Computed values

According to DFT (LDA), an AlBN$_{2}$(11$\bar{2}$0) slab in P3m1 (d$_{slab}$ = 8.6 Å) has a conduction band minimum below the vacuum level of 2.7 eV.
At the AM05 level, a GaAs(110) slab (d$_{slab}$ = 4.0 Å) shows a conduction band minimum below the vacuum level of 3.4 eV. In experiments on the (110) surface of GaAs (F-43m), the electron affinity is 4.05 eV (single crystal, (110) face, cleaved surface).
According to DFT (LDA), an ordered Mg$_{0.5}$Zn$_{0.5}$Se(11$\bar{2}$0) slab in R3m (d$_{slab}$ = 10.2 Å) has a conduction band minimum below the vacuum level of 3.9 eV.
At the PBE+SOC level, a GaAl$_{2}$PAs$_{2}$(010) slab in Imm2 (d$_{slab}$ = 12.0 Å) shows a conduction band minimum below the vacuum level of 4.1 eV.
At the HSE06@PBE level, a Cs$_{2}$RbI$_{3}$(110) slab in I4/mmm (d$_{slab}$ = 3.8 Å) shows a conduction band minimum below the vacuum level of 1.3 eV.
At the RPBE level, the (11-20) surface of hexagonal-diamond Ge in P63/mmc (4.1 Å film, hydrogen-capped) shows a conduction band minimum below the vacuum level of 2.4 eV.
According to HSE06@PBE, an ordered In$_{0.5}$Al$_{0.5}$Sb(11$\bar{2}$0) slab in P3m1 (d$_{slab}$ = 8.9 Å) has a conduction band minimum below the vacuum level of 3.7 eV.
According to DFT-PBEsol, an ordered In$_{0.5}$Al$_{0.5}$P$_{0.5}$As$_{0.5}$(11$\bar{2}$0) slab in R3m (d$_{slab}$ = 8.2 Å) has a conduction band minimum below the vacuum level of 4.1 eV.